Calculated properties

NaWO3 in P4/mbm, (100) surface by r2SCAN → surface energy 1.39 J/m²
Er₆Cu₂Al in #71, (011) face by r2SCAN → surface energy 1.27 J/m²
Ba₂Ga in #62, (101) face by r2SCAN+rVV10 → surface energy 0.51 J/m²
Y₂Ir₃Al₉ in #63, (110) face by r2SCAN → surface energy 1.75 J/m²
Tl₂LaCl₅ in #62, (101) face by r2SCAN+rVV10 → surface energy 0.26 J/m²
BaIrSi₃ in #107, (001) face by r2SCAN → surface energy 1.08 J/m²
TiB₄O₂N₄ in #143, (0001) face by r2SCAN → surface energy 0.06 J/m²
Fe₃CrN₄ in #115, (101) face by r2SCAN → surface energy 1.62 J/m²